According to HSE06 hybrid DFT, a Mg-on-Si substitution in beta-Si3N4 (space group P63/m, #176) (net spin 1 μB at charge -1 and 0 μB at charge -2) (remark: such values missed their lab check) has a photoluminescence linewidth at 0 K for recombination of a conduction-band electron with the defect in charge state -1 of 0.67 eV. According to ωB97M-V/SMD//B3LYP-D4 with no outer waters, the aqueous conversion of [Hf(C6H4O2)(OH)3(H2O)]⁻ (distorted octahedral, singlet, ligand bound by 2 phenolic O) to [Hf(C6H4O2)(OH)3(H2O)2]⁻ (pentagonal bipyramidal, singlet, ligand bound by 2 phenolic O) (balanced by liquid water; ligand, in any protonation state: catecholate) (remark: not checked against measurements) has a ΔG° at 25 °C of 21.0 kJ mol⁻¹.